First-principles data

* β-Si3N4(0001) with 6.0 NH2 and 6.0 NH per nm², band of the Mo-N stretch of N bonded to Mo and Si (mixed with the Si-N stretch of N bonded to Mo and Si; twist of NH2 bonded to two Si; one mode per cell) at the reacting site before the step N-MoF5* + NH3 → N-MoF4(NH2)* + HF (earlier: MoF6 binds at N-H and loses F as HF; one surface proton had also moved), 1.5 nm² cell: rev-vdW-DF2 mean length of the stretching bonds 1.783 Å
* pristine Rh(111), band of the antisymmetric C-H stretch of CH3 bonded to C (mixed with the symmetric C-H stretch of CH2 bonded to C and Rh; the 2nd highest in wavenumber of 3 such; one mode per cell) at the reacting site after the step ZnEt2 → ZnEt* + Et*, 1.0 nm² cell: r2SCAN+rVV10 (remark: the product may have lower forms) mean length of the stretching bonds 1.101 Å, Cartesian force constant between the bond's two atoms (along the bond) 27.8 eV/Å², share of the named motion in the band 62 %